Computed values

Q: What does PBEsol ΔSCF on r2SCAN+rVV10 geometries give for a surface Hf atom (bonded to 7 O; 2.6 Å below the adsorbate-free surface's top heavy atom) beside intact adsorbed Sn(NMe2)4 on amorphous HfO2 surface at a coverage of 6.7 OH per nm² (surface concentration Γ = 0.84 nm⁻²) (remark: its lab check passed, but had no case like this; one small patch, and a learned potential made the glass; its calibration, in a metal, may not carry over; at best metastable, as a reacted form is lower; a bond of the surface opens; less sure for a transition metal in a compound)?
A: The Hf 4f7/2 BE (vs. E_vac of the adsorbate-free surface, one-point calibration to experiment) is 20.69 eV.

Task: estimate the rev-vdW-DF2 result for Cu(111) with adsorbed cyclo-CH2CH2CH2CH2CH2CH2CHCH (remark: this method missed its lab check).
Answer: ΔE_ads (negative for stable adsorption) -0.81 eV and formation energy referenced to gas-phase CH4 and H2 6.05 eV

Task: estimate the r2SCAN+rVV10 result for polar orthorhombic (Pca2_1) Hf0.5Zr0.5O2, Mg on 3.12% of cation sites, compensating O vacancies on 1.56% of O sites, uncompensated O vacancies on 3.12% of O sites (cell and ions relaxed to zero stress, single Zr16Hf15MgO61 SQS cell).
Answer: average Z*_Born(Mg) 2.32 e, average Z*_Born(Hf) 5.17 e, average Z*_Born(Zr) 5.15 e and average Z*_Born(O) -2.66 e

Task: estimate the r2SCAN ΔSCF on r2SCAN+rVV10 geometries result for a surface O atom (bonded to 3 Ti; accepting an H bond from N; 0.1 Å below the adsorbate-free surface's top heavy atom) beside reacted trimethyl(pyrrolidino)silane (turned into C7H18NSi (with H from the slab, with no bond to the surface)) on O-terminated TiN(111) (1 ML of O on the sites of the next N layer, with H on one third of the O atoms) (surface concentration Γ = 1.08 nm⁻²) (remark: its lab check passed, but had no case like this; an idealized termination; other products may be lower; the hole is probably overscreened in this small cell).
Answer: O 1s core-level binding energy relative to EF (calibrated against one experimental peak) 530.45 eV

Task: estimate the ωB97X-D3(BJ) result for the reactant complex of the gas-phase reaction MoOCl4 + SiH3OH → MoO(OSiH3)Cl3 + HCl (singlet; second reactant: a molecular model of a lone silanol, in its smallest model; surface modeled: silica).
Answer: H-Cl bond distance (bond that forms during the reaction) 2.66 Å and Mayer bond order of the H–Cl bond formed in the reaction 0.00

Task: estimate the ωB97M-V//ωB97X-D3(BJ) result for the gas-phase dissociative ionization e⁻ + VO(OiPr)3 → VO(OiPr)2 + OiPr⁺ (rearranged) + 2 e⁻ (remark: not checked against measurements).
Answer: Eth (thermochemical, 0 K) 9.11 eV

Q: What does hybrid DFT (HSE06) give for H_i in a-In-Ga-O (In:Ga = 2:1) (Δμ = 0 relative to ½H2, EF = CBM, sample 5 with 180 atoms) (remark: a learned potential made the glass; not checked against measurements)?
A: The lowest defect formation energy over all sites, charge state +1 is -1.21 eV and the ΔEf(q = -1) at the lowest-energy site, with q = -1 limited to the hydride is 0.86 eV.

Q: What does DFT-LDA give for rock salt-type AlN:Sc (20.8% of cations) (cell and ions relaxed to zero stress, single Al38Sc10N48 SQS cell)?
A: The a-axis lattice parameter is 4.117 Å.

Q: What does transition-state theory on optB88-vdW//r2SCAN+rVV10 (no better than guessing on published processes) give for the initial uptake of dichlorobis(cyclopentadienyl)hafnium after the inhibitor (dimethylamino)trimethylsilane (100 Pa; a full layer wherever it stays) on clean Cu(111) vs. amorphous HfO2 with 6.7 OH/nm² (gas-phase precursor at a pressure of 10 Pa) (remark: r2SCAN+rVV10 missed its lab check on sticking probabilities; first steps on ideal surfaces, not a film's selectivity; one patch of a glass that a learned potential made; the limits are for a further step that takes 1 s or no time; this approach missed its lab check on selectivity; uptake on Cu(111) may be too high; uptake on HfO2 is rough)?
A: The lower bound on log10(r_uptake on Cu(111) / r_uptake on HfO2) at 150 °C is 9.3, the lower bound on log10(r_uptake on Cu(111) / r_uptake on HfO2) at 250 °C is 4.8, the log10(uptake rate on Cu(111) / uptake rate on HfO2) at 150 °C, upper limit is 16.6 and the log10(uptake rate on Cu(111) / uptake rate on HfO2) at 250 °C, upper limit is 12.9.

Q: What does hybrid DFT (HSE06) give for a vacancy of Al next to interstitial H in alpha-Al2O3 [R-3c] (in its lowest form at each charge) (remark: not checked against measurements)?
A: The min eig(Pij), elastic dipole tensor, q = -2, EF − E_VBM = 0 (positive for expansion) is -1.0 eV, the intermediate principal component of the defect elastic dipole in charge state -2, Fermi energy at the valence-band maximum, positive for a defect that expands the host is 9.6 eV and the maximum eigenvalue of the elastic dipole tensor Pij for q = -2 and EF = E_VBM (positive = expansive) is 13.8 eV.

Q: What does r2SCAN+rVV10 on r2SCAN geometries give for mode I cleavage on (110) in NbAl3 [I4/mmm, no. 139] (D022 structure, cut between atomic planes 1.35 Å apart, with Al outermost on one side and Nb and Al on the other) (remark: not checked against measurements; r2SCAN probably overstates the clean faces' magnetism)?
A: The relaxed W_sep (1×1 cell, total for the two surfaces) is 4.32 J/m², the unrelaxed work of separation (both surfaces combined) is 4.92 J/m² and the maximum traction under rigid separation (estimated at the r2SCAN peak-traction opening) is 32.7 GPa.

Q: What does LC-ωPBE-D3(BJ)/SMD//B3LYP-D4 give for the cleavage of the Si–O bond by aqueous HF2⁻ in the Si(OSiH3)F2-OSiH3 cluster model of SiO2 (3 additional explicit water molecules, 1 M etchant, associative mechanism) (remark: this method missed its lab check)?
A: The reactant-complex free energy at 25 °C, referenced to the free reactants is 30.5 kJ mol⁻¹, the free-energy difference at 25 °C (first intermediate, an adduct, minus separated reactants) is 9.1 kJ mol⁻¹, the TS2 free energy at 25 °C referenced to infinitely separated reactants (Si-F bond forming, 3 H transfers) is 33.8 kJ mol⁻¹, the G(INT2, adduct) − G(separated reactants) at 25 °C is 4.2 kJ mol⁻¹, the Gibbs energy ΔG at 25 °C of the third intermediate (an adduct) referenced to infinitely separated reactants is 5.1 kJ mol⁻¹ and the free energy of the third transition state (Si-O bond breaking) with respect to the isolated reactants at 25 °C is 18.6 kJ mol⁻¹.

Task: estimate the hybrid DFT (HSE06) result for an interstitial Ni atom in zinc-blende AlSb (neutral charge state).
Answer: on-site spring constant k_min of nickel in the most compliant direction 1.4 eV/Å², intermediate principal value of the onsite force-constant tensor Φii of the nickel atom 3.8 eV/Å² and on-site force constant of Ni along the stiffest direction 3.8 eV/Å²

Q: What does harmonic transition-state theory on r2SCAN+rVV10//rev-vdW-DF2 give for the reaction SiH3SiHSiH3* → SiH3SiH* + SiH3* on Si/Ti-terminated C54-TiSi2(131) (axes a < b < c) (remark: the same calculation in rev-vdW-DF2 missed its lab check on barriers; an adsorbate has partly split; the saddle has no imaginary mode on a rigid slab; the barrier may be too low, as DFT didn't follow the whole path)?
A: The common logarithm of the rate constant of the back reaction in s⁻¹ per site, at 300 °C and unit coverages is 4.4.

Q: What does LDA on r2SCAN+rVV10 geometries give for an MFM capacitor at V = 0 (film: Pca21 Hf0.5Zr0.5O2 (001), both electrodes: TiN (111) with Ti termination) (8 cation planes thick, ordered alloy, rock-salt TiN strained to fit the film, abrupt single-domain model, polarization counted from cubic fluorite, with 1/6 O removed for each outermost cation at its top interface, polarized toward the top interface) (remark: not checked against measurements; the reference film became distorted at an interface; includes any change in the interface's reconstruction)?
A: The reduction energy of the stoichiometric interface (relative to O2 at 0 K, uncorrected) is 6.75 eV per O removed.

Task: estimate the r2SCAN-D4//ωB97X-D3(BJ) result for the gas-phase dissociative electron attachment e⁻ + Ti(OMe)4(OH2) → Ti(OMe)4⁻ + H2O (remark: not checked against measurements).
Answer: Eth (thermochemical, 0 K) 0.31 eV